Calculated properties

Crystal; Symmetry; System; Theory; Remark; Result
LaNiP; P6_3/mmc; Pd substituting for Ni, 1 out of 12; GAM; -; electronic DOS in a window of about ±0.4 eV centered on the Fermi energy 0.689 states/eV per atom
CaLa2Zn; P4/mmm; neutral La-on-Ca antisite, 32-atom cell, from the pure elements; HSE06; doubtful: it includes the strain energy of another functional's geometry; defect formation enthalpy ΔHf 0.31 eV
Ba5Ca; Amm2; (010) face, 8.5 Å thick film; HSE06; doubtful: it includes the strain energy of another functional's geometry; γ_surf 0.32 J m-2
Ra2SrPtO6; Fm-3m; (110) face, 12.1 Å thick film; PBEsol; -; WF 4.35 eV
MoAl12; Im-3; W substituting for Mo, 1 out of 4; vdW-DF2; doubtful: it includes the strain energy of another functional's geometry; energy of substitution 0.46 eV
MgVO2; C2/m; -; vdW-DF-C09; -; theoretical energy separation between the highest filled and lowest empty states 0.180 eV
Ag2In3Bi; Fmm2; (110) surface, 9.9 Å film; HSE06; -; WF 3.97 eV
Fe2Hf3Si4; C2/m; -; PBEsol; -; enthalpy of formation -0.79 eV per atom
MgPtPdAu; Pmmm; Pb substituting for Mg, 1 out of 8; SOGGA11; doubtful: it includes the strain energy of another functional's geometry; energy of substitution 1.23 eV
Ru6Al5P; C2/m; Zn substituting for Al (site 2 of 3), 1 out of 10; MS-PBEl; -; electronic DOS in a window of about ±0.4 eV centered on the Fermi energy 0.621 states/eV per atom
Ca2MgPt7P3; I-4m2; neutral Mg interstitial, 26-atom cell; optB86b-vdW; -; electronic DOS in a window of about ±0.4 eV centered on the Fermi energy 0.319 states/eV per atom
Sr2Au2Ge3; P2_1/m; As substituting for Ge (9-fold site), 1 out of 12; PBEsol; -; electronic DOS in a window of about ±0.4 eV centered on the Fermi energy 0.296 states/eV per atom